Computed values

r²SCAN+rVV10 run on beta-PtO2 finished: net magnetic moment μ = 0.0 μB/atom
r²SCAN+rVV10 run on tetragonal CsPd2Sb2 in #139 finished: net magnetic moment μ = 0.0 μB/atom
r2SCAN meta-GGA run on trigonal Cs2SiF6 in #164 finished: net magnetic moment μ = 0.0 μB/atom
HSE06 hybrid DFT run on rhombohedral Cs3AuC4 in #166 finished: net magnetic moment μ = 0.0 μB/atom
r²SCAN+rVV10 run on trigonal Ba3TeS2 in #164 finished: net magnetic moment μ = 0.0 μB/atom
r²SCAN+U run on tetragonal Cs2NiFeO4 in #82 finished: net magnetic moment μ = 1.0 μB/atom
r2SCAN meta-GGA run on Ba3TeO6 in Fm-3m finished: net magnetic moment μ = 0.0 μB/atom
r²SCAN+D4 run on orthorhombic HgBrCl in #62 finished: net magnetic moment μ = 0.0 μB/atom
HSE06 hybrid DFT run on tetragonal ordered Na0.5Li0.5AlTe2 in #82 finished: net magnetic moment μ = 0.0 μB/atom
DFT (PBE) run on alpha-CeAl3 finished: net magnetic moment μ = 0.1 μB/atom
DFT (PBE) run on tetragonal Fe2Co5Ga in #139 finished: net magnetic moment μ = 1.7 μB/atom
r2SCAN meta-GGA run on Ba2YbWO6 in Fm-3m finished: net magnetic moment μ = 0.0 μB/atom
r2SCAN meta-GGA run on tetragonal Rb2AgCuF6 in #123 finished: net magnetic moment μ = 0.1 μB/atom
r2SCAN meta-GGA run on orthorhombic CsTmCdTe3 in #63 (remark: 4f moments left out) finished: net magnetic moment μ = 0.0 μB/atom
r2SCAN meta-GGA run on tetragonal Cu2BeBr4 in #121 finished: net magnetic moment μ = 0.0 μB/atom
PBE0 run on LiLuO2 in P2/m finished: net magnetic moment μ = 0.0 μB/atom